DFT results

| Compound | Symmetry | Functional | Average effective mass of the heavier carrier (r2SCAN) [m_e] |
|---|---|---|---|
| Rb2Cu2ZrS4 | C2/m | a calculation of effective masses (r²SCAN on HSE06's structure, without spin-orbit coupling) | 0.91 |
| CuKSe<sub>3</sub>Zr | Cmmm, no. 65 | a calculation of effective masses (r²SCAN on HSE06's structure, without spin-orbit coupling) | 0.53 |
| ClK<sub>2</sub>SbZn | P6<sub>3</sub>/mmc, no. 194 | a calculation of effective masses (r²SCAN on HSE06's structure, without spin-orbit coupling) | 0.41 |
| Cl<sub>3</sub>Cs<sub>4</sub>SbZn | Pmn2<sub>1</sub>, no. 31 | a calculation of effective masses (r²SCAN on HSE06's structure, without spin-orbit coupling) | 0.30 |